Calculated properties

transition-state theory on optB88-vdW//r2SCAN+rVV10 (no better than guessing on published processes) run on clean Cu(111) against amorphous Al₂O₃ bearing 7.2 F/nm², initial uptake of tetrakis(ethylmethylamido)hafnium with no inhibitor, precursor pressure at the surface 10 Pa (remark: r2SCAN+rVV10 missed its lab check on sticking probabilities; first steps on ideal surfaces, not a film's selectivity; one patch of a glass that a learned potential made; the slab has a lower form; this approach missed its lab check on selectivity; uptake on Cu(111) may be too high; uptake on fluorinated Al2O3 may be too high) finished: log10(r(Cu(111))/r(fluorinated Al₂O₃)) at 150 °C = 0.0, log10(r(Cu(111))/r(fluorinated Al₂O₃)) at 250 °C = 0.0, log10(r(Cu(111))/r(fluorinated Al₂O₃)) at 350 °C = -0.3